Calculated properties

- NbVO4 (space group I4_1/a, no. 88): WC net magnetization 0.33 μB per atom
- AgCr2S4 (space group C2/m, no. 12), (001) facet, 10.5-Å-thick slab: r2SCAN net magnetization 0.71 μB per atom
- VF3 (space group Pnma): r2SCAN+rVV10 net magnetization 0.50 μB per atom
- IrMn3Hf4 (space group Pmmm, no. 47): PBEsol net magnetization 0.14 μB per atom
- Al6Ga2Fe (space group P-62m, no. 189), (10-10) facet, 6.1-Å-thick slab: MS-B86bl net magnetization 0.14 μB per atom
- MnAuCs2Br6 (space group I4/mmm, no. 139), (100) facet, 15.4-Å-thick slab: r2SCAN net magnetization 0.40 μB per atom
- Al4PtCo3 (space group R3, no. 146): r2SCAN+rVV10 net magnetization 0.30 μB per atom
- La6In2N, (111) film, about 12 Å thick (on the ordered crystal's own axes), with Fe for the outermost In: vdW-DF net magnetization 0.20 μB per atom